{"formula": "LuScAl19B42", "sg": "Pm", "xc": "DFT-r2SCAN", "enthalpy of formation [eV per atom]": -0.1}
{"formula": "Rb2PdGeO4", "sg": "No. 4", "xc": "DFT-r2SCAN", "enthalpy of formation [eV per atom]": -1.5}
{"formula": "Mg2Hf4N", "sg": "P-3m1", "xc": "DFT-r2SCAN", "enthalpy of formation [eV per atom]": -0.5}
{"formula": "CsCdGa3Sn4Te4", "sg": "No. 164", "xc": "r2SCAN+rVV10", "enthalpy of formation [eV per atom]": -0.4}